{"formula": "zinc-blende CdS", "xc": "HSE06@PBE", "calculated band gap E_g [eV]": 2.02, "measured": "band gap = 2.5 eV (cubic, 298 K)"}
{"formula": "(100) Pb4SnSe5 surface", "sg": "I4/mmm", "case": "4.3 Å slab", "xc": "r²SCAN+rVV10", "electron affinity [eV]": 3.26}